Calculated properties

Task: estimate the optB88-vdW result for Hf3ScTe8 (C2/m).
Answer: density of states within about 0.4 eV of the Fermi level 0.280 states/eV per atom

Q: What does vdW-DF2 give for substitutional gallium on the silicon site (5-fold site) in La2Rh4Si3Ti (C222) (1 in 9)?
A: The density of states within about 0.4 eV of the Fermi level is 0.715 states/eV per atom.